Calculated properties

Al1 Mo8 Ni1 W2 [P1̄] was studied in EAM (force field), where its G_Hill equals 102.3 GPa, its Hill-averaged Young's modulus equals 265.7 GPa, its highest phonon frequency at q = 0 for the cell used in the calculation equals 317.7 cm^-1, its ΔH_mix relative to WMo₄Al (C2/m) and WMo₄Ni (C2/m) equals 0.979 meV atom⁻¹, its Hill-averaged Poisson ratio equals 0.299 and its polycrystalline longitudinal sound velocity equals 5.735 km/s.

Ag1 Au1 K2 Se2 [Amm2] was studied in MACE-MPA-0 (machine-learned potential), where its G_Hill equals 13.60 GPa, its Hill-averaged Young's modulus equals 35.26 GPa, its Hill-averaged Poisson ratio equals 0.296, its polycrystalline longitudinal sound velocity equals 3.008 km/s, its polycrystalline transverse sound velocity equals 1.619 km/s and its Debye temperature Θ_D from the average sound velocity equals 175.4 K.

Within PBEsol, Ca2 Ge1 Si1 Sr2 [Imma] is found to have a G_Hill of 20.07 GPa, a Hill-averaged Young's modulus of 50.28 GPa, a highest phonon frequency at q = 0 for the cell used in the calculation of 250.2 cm^-1, a ΔH_mix relative to SrCaGe (P4/nmm) and SrCaSi (P4/nmm) of 0.162 meV atom⁻¹, a Hill-averaged Poisson ratio of 0.253 and a polycrystalline longitudinal sound velocity of 4.327 km/s.

Cd4 Se1 Te4 Zn1 [Cm] was studied in Stillinger-Weber (force field), where its G_Hill equals 21.80 GPa, its Hill-averaged Young's modulus equals 56.65 GPa, its Hill-averaged Poisson ratio equals 0.299, its polycrystalline longitudinal sound velocity equals 3.614 km/s, its polycrystalline transverse sound velocity equals 1.934 km/s and its Debye temperature Θ_D from the average sound velocity equals 203.7 K.

Co7 Ni1 Ru4 [P3m1] was studied in MACE-MPA-0 (machine-learned potential), where its G_Hill equals 112.1 GPa, its Hill-averaged Young's modulus equals 286.8 GPa, its elastic stiffness c11 equals 390.1 GPa, its elastic stiffness c12 equals 154.2 GPa, its elastic stiffness c13 equals 113.5 GPa and its elastic stiffness c33 equals 408.3 GPa.

Within PBEsol, Pb5 S3 Se2 [I4/mmm] is found to have a G_Hill of 31.70 GPa, a Hill-averaged Young's modulus of 80.27 GPa, an elastic stiffness c11 of 97.46 GPa, an elastic stiffness c12 of 59.61 GPa, an elastic stiffness c13 of 14.12 GPa and an elastic stiffness c33 of 144.2 GPa.

Be1 Mg5 Ni1 O8 [Immm] was studied in HSE06, where its G_Hill equals 104.1 GPa, its Hill-averaged Young's modulus equals 256.8 GPa, its Hill-averaged Poisson ratio equals 0.234, its polycrystalline longitudinal sound velocity equals 8.816 km/s, its polycrystalline transverse sound velocity equals 5.198 km/s and its Debye temperature Θ_D from the average sound velocity equals 820.9 K.

Within MACE-MPA-0 (machine-learned potential), Mo2 Nb5 Ta1 W4 [I4mm] is found to have a G_Hill of 81.49 GPa, a Hill-averaged Young's modulus of 222.2 GPa, a highest phonon frequency at q = 0 for the cell used in the calculation of 241.5 cm^-1, a ΔH_mix relative to Ta₃W₂Mo (P4/mmm) and Nb₃W₂Mo (P4/mmm) of 0.849 meV atom⁻¹, a Hill-averaged Poisson ratio of 0.363 and a polycrystalline longitudinal sound velocity of 5.443 km/s.

Within EAM (force field), Mg1 Ni1 Pt2 [I4/mmm] (remark: doubtful: it relaxed to a cell whose proportions differ from the given one's by over 8%) is found to have a G_Hill of 44.60 GPa, a Hill-averaged Young's modulus of 123.9 GPa, an elastic stiffness c11 of 227.3 GPa, an elastic stiffness c12 of 198.6 GPa, an elastic stiffness c13 of 159.3 GPa and an elastic stiffness c33 of 202.2 GPa.

Ba1 Cu1 La1 S3 [P2₁/m] was studied in MACE-MPA-0 (machine-learned potential), where its G_Hill equals 24.03 GPa, its Hill-averaged Young's modulus equals 61.53 GPa, its Hill-averaged Poisson ratio equals 0.280, its polycrystalline longitudinal sound velocity equals 4.185 km/s, its polycrystalline transverse sound velocity equals 2.312 km/s and its Debye temperature Θ_D from the average sound velocity equals 256.2 K.

Within PET-MAD-S 1.6+D3(BJ) (machine-learned potential), Al5GaAsP5 [R3] is found to have a G_Hill of 47.20 GPa, a Hill-averaged Young's modulus of 118.7 GPa, an elastic stiffness c11 of 150.3 GPa, an elastic stiffness c12 of 54.41 GPa, an elastic stiffness c13 of 36.81 GPa and an elastic stiffness c33 of 176.2 GPa.

Within rigid-ion Morse (force field), tristrontium aluminate [I4/mmm] is found to have a G_Hill of 35.81 GPa, a Hill-averaged Young's modulus of 97.71 GPa, an elastic stiffness c11 of 157.9 GPa, an elastic stiffness c12 of 154.1 GPa, an elastic stiffness c13 of 64.43 GPa and an elastic stiffness c33 of 202.2 GPa.

Pd1 Si2 Ti1 [P4/mmm] was studied in PET-MAD-S 1.6 (machine-learned potential), where its G_Hill equals 57.42 GPa, its Hill-averaged Young's modulus equals 151.9 GPa and its Hill-averaged Poisson ratio equals 0.323.

Within PET-MAD-S 1.6 (machine-learned potential), Ag1 Au3 Mg2 Sr2 Zn2 [C2] is found to have a G_Hill of 17.48 GPa, a Hill-averaged Young's modulus of 47.51 GPa, a highest phonon frequency at q = 0 for the cell used in the calculation of 226.7 cm^-1, a ΔH_mix relative to SrMgAg₂Zn (Imm2) and SrMgAu₂Zn (Imm2) of -14.92 meV atom⁻¹, a Hill-averaged Poisson ratio of 0.359 and a polycrystalline longitudinal sound velocity of 3.184 km/s.

Within rigid-ion Morse (force field), Ca2 O6 Si1 Sn1 [C2/m] is found to have a G_Hill of 92.40 GPa, a Hill-averaged Young's modulus of 235.2 GPa, a highest phonon frequency at q = 0 for the cell used in the calculation of 826.7 cm^-1, a Hill-averaged Poisson ratio of 0.273, a polycrystalline longitudinal sound velocity of 7.799 km/s and a polycrystalline transverse sound velocity of 4.359 km/s.

Within PET-OMat-S (machine-learned potential), Al2 Ga2 P3 Sb1 [P3m1] is found to have a G_Hill of 32.57 GPa, a Hill-averaged Young's modulus of 84.15 GPa, an elastic stiffness c11 of 113.7 GPa, an elastic stiffness c12 of 41.65 GPa, an elastic stiffness c13 of 40.55 GPa and an elastic stiffness c33 of 135.3 GPa.

Ag4 Al1 Au1 [Cmmm] was studied in EAM (force field) (remark: doubtful: it relaxed to a cell whose proportions differ from the given one's by over 8%), where its G_Hill equals 32.05 GPa, its Hill-averaged Young's modulus equals 87.32 GPa, its Hill-averaged Poisson ratio equals 0.362, its polycrystalline longitudinal sound velocity equals 3.709 km/s, its polycrystalline transverse sound velocity equals 1.724 km/s and its Debye temperature Θ_D from the average sound velocity equals 225.6 K.

Co2 Ni2 Pt3 [R3m] was studied in PET-OMat-S (machine-learned potential), where its G_Hill equals 87.29 GPa, its Hill-averaged Young's modulus equals 230.3 GPa, its elastic stiffness c11 equals 373.2 GPa, its elastic stiffness c12 equals 157.4 GPa, its elastic stiffness c13 equals 128.5 GPa and its elastic stiffness c33 equals 341.2 GPa.

lutetium tantalate [C2/m] was studied in PBEsol, where its G_Hill equals 46.08 GPa, its Hill-averaged Young's modulus equals 126.4 GPa, its Hill-averaged Poisson ratio equals 0.371, its polycrystalline longitudinal sound velocity equals 5.328 km/s and its polycrystalline transverse sound velocity equals 2.409 km/s.

YInS2 [R3m] was studied in PBEsol, where its G_Hill equals 22.30 GPa, its Hill-averaged Young's modulus equals 57.55 GPa, its elastic stiffness c11 equals 77.45 GPa, its elastic stiffness c12 equals 26.53 GPa, its elastic stiffness c13 equals 28.69 GPa and its elastic stiffness c33 equals 90.74 GPa.

As5 Sb3 Te6 [Pm] was studied in MACE-MPA-0 (machine-learned potential), where its G_Hill equals 16.85 GPa, its Hill-averaged Young's modulus equals 43.53 GPa, its highest phonon frequency at q = 0 for the cell used in the calculation equals 187.3 cm^-1, its Hill-averaged Poisson ratio equals 0.292, its polycrystalline longitudinal sound velocity equals 3.040 km/s and its polycrystalline transverse sound velocity equals 1.648 km/s.

Within PET-OMAD-S (machine-learned potential), Ba1 Ga1 Ge1 Pt1 Sn1 [Aem2] is found to have a G_Hill of 32.74 GPa, a Hill-averaged Young's modulus of 85.23 GPa, a Hill-averaged Poisson ratio of 0.302, a polycrystalline longitudinal sound velocity of 3.659 km/s, a polycrystalline transverse sound velocity of 1.950 km/s and a Debye temperature Θ_D from the average sound velocity of 228.4 K.

Co2 Fe3 Ni5 [P3m1] was studied in EAM (force field), where its G_Hill equals 55.10 GPa, its Hill-averaged Young's modulus equals 147.3 GPa, its elastic stiffness c11 equals 246.6 GPa, its elastic stiffness c12 equals 150.0 GPa, its elastic stiffness c13 equals 75.20 GPa and its elastic stiffness c33 equals 267.4 GPa.

Within PET-MAD-S 1.6+D3(BJ) (machine-learned potential), As1 Bi1 Cl2 Te2 [Cm] is found to have a G_Hill of 12.42 GPa, a Hill-averaged Young's modulus of 31.12 GPa, a highest phonon frequency at q = 0 for the cell used in the calculation of 239.6 cm^-1, a ΔH_mix relative to TeAsCl (P63mc) and TeBiCl (P63mc) of -7.406 meV atom⁻¹ and a Hill-averaged Poisson ratio of 0.253.

Within PET-MAD-S 1.6 (machine-learned potential), C1 Ge4 Si4 Sn1 [P1] is found to have a G_Hill of 59.30 GPa, a Hill-averaged Young's modulus of 145.4 GPa, a highest phonon frequency at q = 0 for the cell used in the calculation of 683.2 cm^-1, a ΔH_mix relative to Si₅CGe₄ (I4̄) and Sn₅CGe₄ (I4̄) of 10.54 meV atom⁻¹, a Hill-averaged Poisson ratio of 0.226 and a Vickers hardness (empirical model) of 8.954 GPa.

Ir2 Sb2 Ta1 Y1 [Pmn2₁] was studied in PET-OMAD-S+D3(BJ) (machine-learned potential), where its G_Hill equals 69.29 GPa, its Hill-averaged Young's modulus equals 181.0 GPa, its Hill-averaged Poisson ratio equals 0.306, its polycrystalline longitudinal sound velocity equals 4.522 km/s, its polycrystalline transverse sound velocity equals 2.390 km/s and its Debye temperature Θ_D from the average sound velocity equals 290.7 K.

Al1 Cu4 Pt3 [R3m] was studied in PET-OMAD-S (machine-learned potential), where its G_Hill equals 64.61 GPa, its Hill-averaged Young's modulus equals 173.3 GPa, its elastic stiffness c11 equals 298.8 GPa, its elastic stiffness c12 equals 137.7 GPa, its elastic stiffness c13 equals 118.8 GPa and its elastic stiffness c33 equals 290.8 GPa.

Pb2 S3 Se1 Sn2 [R3̄m] was studied in SevenNet-0 (machine-learned potential), where its G_Hill equals 11.89 GPa, its Hill-averaged Young's modulus equals 33.03 GPa, its elastic stiffness c11 equals 59.95 GPa, its elastic stiffness c12 equals 48.53 GPa, its elastic stiffness c13 equals 41.53 GPa and its elastic stiffness c33 equals 63.31 GPa.

Within SevenNet-0 (machine-learned potential), LaNi4Ga6 [P-6m2] is found to have a G_Hill of 26.97 GPa, a Hill-averaged Young's modulus of 75.14 GPa, an elastic stiffness c11 of 150.1 GPa, an elastic stiffness c12 of 99.76 GPa, an elastic stiffness c13 of 99.52 GPa and an elastic stiffness c33 of 154.4 GPa.

Within MACE-MPA-0 (machine-learned potential), La2 Zn2 Zr3 [R3m] is found to have a G_Hill of 21.97 GPa, a Hill-averaged Young's modulus of 58.24 GPa, an elastic stiffness c11 of 100.3 GPa, an elastic stiffness c12 of 51.45 GPa, an elastic stiffness c13 of 29.35 GPa and an elastic stiffness c33 of 86.52 GPa.

Ag5 Pt3 [P4/mmm] was studied in PET-OMAD-S (machine-learned potential), where its G_Hill equals 44.81 GPa, its Hill-averaged Young's modulus equals 122.3 GPa, its elastic stiffness c11 equals 241.4 GPa, its elastic stiffness c12 equals 91.29 GPa, its elastic stiffness c13 equals 130.9 GPa and its elastic stiffness c33 equals 177.3 GPa.

Within PET-OMat-S (machine-learned potential), Bi1 Nb1 Ti5 Zr1 [Amm2] is found to have a G_Hill of 32.29 GPa, a Hill-averaged Young's modulus of 87.61 GPa, a highest phonon frequency at q = 0 for the cell used in the calculation of 245.2 cm^-1, a Hill-averaged Poisson ratio of 0.356, a polycrystalline longitudinal sound velocity of 4.572 km/s and a polycrystalline transverse sound velocity of 2.160 km/s.